Simulation summary

Formula & Symmetry & System & Method & Valence band maximum below the vacuum level [eV] \\
\hline
TlCO2H & Pnna & (001) surface, 11.7 Å film & r2SCAN & 6.55 \\